At the harmonic transition-state theory on rev-vdW-DF2 level, the reaction Ru(C2H5)Cp(CO)2* + O* → Ru(C2H5)Cp(CO)* + CO2* on Ru(10-15) (remark: this method missed its lab check on barriers; an adsorbate's ring lies on the surface, and has nearly left its metal; a lower path, on which other bonds change too, may exist; a much lower path may exist) shows a log10(k_rev/s⁻¹) at 300 °C, per site at unit coverages of -13.7.
At the harmonic transition-state theory on r²SCAN+rVV10//rev-vdW-DF2 level, the reaction Hf(NH3)Br3* → Hf(HBr)(NH2)Br2* on Hf/N-terminated HfN(100) (remark: the same calculation in rev-vdW-DF2 missed its lab check on barriers; a structure isn't fully relaxed; a bond is so stretched that an adsorbate may be little more than its pieces) shows a base-10 logarithm of the reverse reaction rate constant in s⁻¹ at 300 °C of 6.4.
According to harmonic transition-state theory on rev-vdW-DF2, the dissociation of SiBrI₃* into SiBrI₂* and I* on the Si-terminated HfSi(210) surface (lattice parameters b < c < a) (remark: this method missed its lab check on barriers; it probably has a faster way to split; a reactant or product has no intact minimum) has a log10(k_rev/s⁻¹) at 300 °C, per site at unit coverages of 10.8.
At the harmonic transition-state theory on optB88-vdW//rev-vdW-DF2 level, the reaction Mo((CH3)3CN)2(N(CH3)2)(NH2)* → Mo((CH3)3CN)2(HN(CH3)2)(NH)* on Mo/N-terminated β-Mo2N(001) (remark: the same calculation in rev-vdW-DF2 missed its lab check on barriers) shows a base-10 logarithm of the reverse reaction rate constant in s⁻¹ at 300 °C of 8.7.
At the harmonic transition-state theory on r²SCAN+rVV10//rev-vdW-DF2 level, the reaction SiBr* + H* → HBr* + Si* on Si/Ti-terminated C54-TiSi2(131) (axes a < b < c) (remark: the same calculation in rev-vdW-DF2 missed its lab check on barriers; the saddle is mainly another motion than the bond's breaking) shows a log10(k_rev/s⁻¹) at 300 °C, per site at unit coverages of 12.1.
According to harmonic transition-state theory on RPBE//rev-vdW-DF2, the surface step Pt(CH₃)₂(CO)₂* + H* → Pt(CH₃)(CO)₂* + CH₄* on the (111) face of platinum (remark: a ligand is bound by another atom than usual) has a log10(k_rev/s⁻¹) at 300 °C, per site at unit coverages of 1.1.
At the harmonic transition-state theory on rev-vdW-DF2 level, the reaction H2* + Cl* → HCl* + H* on Ru/Si-terminated CsCl-type RuSi(110) precovered with 8.2 Cl per nm² (supercell area of 0.97 nm²) (remark: this method missed its lab check on clean surfaces' barriers; the surface itself rearranges; the layer rearranges into a lower form than its reference; the layer has a lower arrangement that the search missed; the layer rearranges into a higher form than its reference, and a lower one may exist; the search may have missed a lower arrangement of the layer) shows a log10(k_rev/s⁻¹) at 300 °C, per site at unit coverages of 4.3.
According to harmonic transition-state theory on r²SCAN+rVV10//rev-vdW-DF2, H₂* → 2 H* on Si-terminated WSi₂(112) (tetragonal phase) at 9.6 N nm⁻² precoverage (supercell area of 1.24 nm²) (remark: the same calculation in rev-vdW-DF2 missed its lab check on clean surfaces' barriers; the surface itself rearranges; the layer has a lower arrangement that the search missed; counts from the reactant's rearranged layer; the top may be too high, as its layer is in a higher form than the reactant's; may include a further rebuilding of the surface) has a log10(k_rev/s⁻¹) at 300 °C, per site at unit coverages of -20.0.
At the harmonic transition-state theory on rev-vdW-DF2 level, the reaction N2O* → N2* + O* on Mo(110) precovered with 4.5 N(CH3)2 per nm² (1.12 nm² cell) (remark: this method missed its lab check on clean surfaces' barriers; the barrier may be far too high, as the path may not begin at the reactant's lowest pose; the barrier may be far too high, as the top wasn't joined to the reactant; no saddle, as the path falls straight to the products) shows a log10(k_rev/s⁻¹) at 300 °C, per site at unit coverages of -20.0.
At the harmonic transition-state theory on optB88-vdW//rev-vdW-DF2 level, the reaction SiH2Cl2* → SiH2Cl* + Cl* on Ni-terminated δ-Ni2Si(100) (axes b < a < c) precovered with 22.9 Ni per nm² (1.05 nm² cell) (remark: the same calculation in rev-vdW-DF2 missed its lab check on clean surfaces' barriers; the path may rise further; only an estimate, as no saddle converged; further bonds break past the saddle) shows a log10(k_rev/s⁻¹) at 300 °C, per site at unit coverages of -5.7 and a reactive sticking coefficient at 300 °C (log10) of 0.0.
At the harmonic transition-state theory on rev-vdW-DF2 level, the surface reaction Si₃H₈(a) → SiH₃SiH₂(a) + SiH₃(a) on Si-terminated Mo₃Si(110) with I preadsorbed at 5.9 atoms nm⁻² (supercell area of 1.35 nm²) (remark: this method missed its lab check on clean surfaces' barriers; an adsorbed state may be short-lived; the layer rearranges into a higher form than its reference, and a lower one may exist; no saddle, and the path may rise further) shows a log10(k_rev/s⁻¹) at 300 °C, per site at unit coverages of 2.6.
According to harmonic transition-state theory on rev-vdW-DF2, the reaction TaCp2(NH)* → TaCp2N* + H* on N-terminated ε-TaN(10-11) (remark: this method missed its lab check on barriers; an adsorbate's ring lies on the surface, and has nearly left its metal) has a log10(k_rev/s⁻¹) at 300 °C, per site at unit coverages of -4.7.
At the harmonic transition-state theory on RPBE//rev-vdW-DF2 level, the reaction Si2H6* → SiH3SiH2* + H* on Si-terminated IrSi(011) (axes b < a < c) precovered with 2.5 CH2CHCH2 per nm² (1.57 nm² cell) (remark: the saddle has no imaginary mode on a rigid slab; the saddle is mainly another motion than the bond's breaking) shows a log10(k_rev/s⁻¹) at 300 °C, per site at unit coverages of -1.6 and a log10 of the unblocked reaction probability per gas-surface encounter at 300 °C (no blocking by the layer) of -10.4.
At the harmonic transition-state theory on r²SCAN+rVV10//rev-vdW-DF2 level, CH₂CC* dissociation to CHCC* + H* on the (110) face of Al-terminated D0₂₃ (ZrAl3-type) ZrAl₃ (remark: the same calculation in rev-vdW-DF2 missed its lab check on barriers; a lower minimum than the products' lies just after the saddle) shows a log10(k_rev/s⁻¹) at 300 °C, per site at unit coverages of 2.3.
According to harmonic transition-state theory on RPBE//rev-vdW-DF2, Si₂H₆* → SiH₃SiH₂* + H* on Rh(211) precovered with 1.7 hfac nm⁻² (1.78 nm² cell, hfac: hexafluoroacetylacetonate) (remark: the layer rearranges into a higher form than its reference, and a lower one may exist; an adsorbate has partly split; an adsorbed state may be short-lived; the layer has a lower arrangement that the search missed; the search may have missed a lower arrangement of the layer; the saddle is mainly another motion than the bond's breaking) has a log10(k_rev/s⁻¹) at 300 °C, per site at unit coverages of -13.9.
According to harmonic transition-state theory on optB88-vdW//rev-vdW-DF2, the reaction Al(N(CH3)2)* → Al* + N(CH3)2* on Al/Rh-terminated RhAl(110) precovered with 4.0 Cl per nm² (supercell area of 1.01 nm²) (remark: the same calculation in rev-vdW-DF2 missed its lab check on clean surfaces' barriers; the layer rearranges into a higher form than its reference, and a lower one may exist; an adsorbed state may be short-lived; the barrier may be too high, as the path starts above the reactants' lowest state) has a log10(k_rev/s⁻¹) at 300 °C, per site at unit coverages of 10.1.
According to harmonic transition-state theory on optB88-vdW//rev-vdW-DF2, SiH₃Cl* dissociation to SiH₂Cl* and H* on the Co/Si-terminated CoSi(100) surface at a preadsorbed Cl coverage of 8.5 nm⁻² (supercell area of 1.17 nm²) (remark: the same calculation in rev-vdW-DF2 missed its lab check on clean surfaces' barriers; the surface itself rearranges; the layer rearranges into a higher form than its reference, and a lower one may exist) has a log10(k_rev/s⁻¹) at 300 °C, per site at unit coverages of 10.2.
According to harmonic transition-state theory on optB88-vdW//rev-vdW-DF2, the reaction SiH3CH3* → SiH2CH3* + H* on Si-terminated PtSi(011) (axes b < a < c) precovered with 5.1 F per nm² (1.58 nm² cell) (remark: the same calculation in rev-vdW-DF2 missed its lab check on clean surfaces' barriers) has a log10(k_rev/s⁻¹) at 300 °C, per site at unit coverages of 10.0.
At the harmonic transition-state theory on r²SCAN+rVV10//rev-vdW-DF2 level, the elementary step AlH(CH₃)₂(ads) + CuI(ads) → AlH(CH₃)₂I(ads) + Cu(ads) on θ-CuAl₂(101) (Al/Cu termination) (remark: the same calculation in rev-vdW-DF2 missed its lab check on barriers; a bond is so stretched that an adsorbate may be little more than its pieces) shows a log10(k_rev/s⁻¹) at 300 °C, per site at unit coverages of 3.9.
According to harmonic transition-state theory on RPBE//rev-vdW-DF2, the reaction cyclo[C(CH3)(NCH3)N(CH3)SiH]* → cyclo[C(CH3)(NCH3)N(CH3)Si]* + H* on Ni(111) (remark: a bond is so stretched that an adsorbate may be little more than its pieces; no saddle was found on the path) has a log10(k_rev/s⁻¹) at 300 °C, per site at unit coverages of 8.7.
According to harmonic transition-state theory on optB88-vdW//rev-vdW-DF2, the reaction Si3H8* → SiH3SiH2* + SiH3* on Ni/Si-terminated NiSi(111) precovered with 1.9 Me-amd per nm² (1.54 nm² cell, Me-amd: N,N'-dimethylacetamidinate) (remark: the same calculation in rev-vdW-DF2 missed its lab check on clean surfaces' barriers; the layer rearranges into a higher form than its reference, and a lower one may exist; the search may have missed a lower arrangement of the layer; the barrier may be far too high, as the top wasn't joined to the reactant; no saddle, as the path falls straight to the products) has a log10(k_rev/s⁻¹) at 300 °C, per site at unit coverages of -3.3 and a log10 of the unblocked reaction probability per gas-surface encounter at 300 °C (no blocking by the layer) of -4.4.
According to harmonic transition-state theory on r²SCAN+rVV10//rev-vdW-DF2, the elementary step *WF₆ + *AlH₂ → *WF₅ + *AlH₂F on the W(110) surface (remark: the same calculation in rev-vdW-DF2 missed its lab check on barriers; the path may rise further; only an estimate, as no saddle converged) has a log10(k_rev/s⁻¹) at 300 °C, per site at unit coverages of -26.6.
At the harmonic transition-state theory on RPBE//rev-vdW-DF2 level, N,N'-dimethylacetamidinate (Me-amd) dissociation Al(Me-amd)(C₂H₅)₂* → Al(C₂H₅)₂* + Me-amd* on Al/Ru-terminated RuAl(110) (Me-amd: N,N'-dimethylacetamidinate) shows a log10(k_rev/s⁻¹) at 300 °C, per site at unit coverages of 5.2 and a reactive sticking coefficient at 300 °C (log10) of -11.2.
According to harmonic transition-state theory on rev-vdW-DF2, the reaction Co(tmeda)Cl* + AlH3Cl* → CoH(tmeda)Cl* + AlH2Cl* on Al/Co-terminated CoAl(110) (tmeda: tetramethylethylenediamine) (remark: this method missed its lab check on barriers; the program warned about an electronic state; only an estimate, as no saddle converged) has a log10(k_rev/s⁻¹) at 300 °C, per site at unit coverages of 4.8.
According to harmonic transition-state theory on RPBE//rev-vdW-DF2, the reaction Mo((CH3)3CN)2(N(CH3)2)2* → Mo((CH3)3CN)2(CH3NCH2)(N(CH3)2)* + H* on Mo/Si-terminated tetragonal MoSi2(110) has a log10(k_rev/s⁻¹) at 300 °C, per site at unit coverages of 9.9 and a reactive sticking coefficient at 300 °C (log10) of -19.2.
At the harmonic transition-state theory on r²SCAN+rVV10//rev-vdW-DF2 level, the reaction SiI* + H* → HI* + Si* on Si-terminated NiSi2(111) precovered with 15.6 Si per nm² (supercell area of 1.15 nm²) (remark: the same calculation in rev-vdW-DF2 missed its lab check on clean surfaces' barriers; an adsorbed state may be short-lived; the surface itself rearranges; no saddle, and the path may rise further) shows a log10(k_rev/s⁻¹) at 300 °C, per site at unit coverages of 9.1.
At the harmonic transition-state theory on r²SCAN+rVV10//rev-vdW-DF2 level, the reaction Co(Cp)* → Co(cyclo[CCHCHCHCH])* + H* on Co(0001) (remark: the same calculation in rev-vdW-DF2 missed its lab check on barriers; an adsorbate's ring lies on the surface, and has nearly left its metal) shows a log10(k_rev/s⁻¹) at 300 °C, per site at unit coverages of 6.3.
At the harmonic transition-state theory on r²SCAN+rVV10//rev-vdW-DF2 level, the transfer of one chlorine atom from NiCl₂* to the surface, leaving NiCl*, on NiAl(110) (Al/Ni-terminated, 7.5 preadsorbed CH₃/nm²) (supercell area of 0.94 nm²) (remark: the same calculation in rev-vdW-DF2 missed its lab check on clean surfaces' barriers; the layer rearranges into a lower form than its reference; an adsorbed state may be short-lived; the layer has a lower arrangement that the search missed; the saddle has no imaginary mode on a rigid slab; the layer rearranges into a higher form than its reference, and a lower one may exist; the barrier may be too low, as DFT didn't follow the whole path) shows a log10(k_rev/s⁻¹) at 300 °C, per site at unit coverages of -2.0.